DFT results

Compound & System & Method & Remark & E$_B$(Hf 4f7/2) (adsorbate-free surface E$_{vac}$ = 0, calibrated to one experimental line) [eV] \\
\hline
bare monoclinic-phase HfO$_2$ ($\bar{1}$11) substrate & surface Hf atom (bonded to 6 O, and to Cl of the adsorbate; 1.3 Å below the adsorbate-free surface's top heavy atom; one of 3 alike) beside the adsorbed product of the step SiCl4 → SiCl3* + Cl*, surface coverage 0.76 nm⁻² & HSE06 ΔSCF on r2SCAN+rVV10 geometries & its lab check passed, but had no case like this; its calibration, in a metal, may not carry over; the product may have lower forms; less sure for a transition metal in a compound & 21.63 \\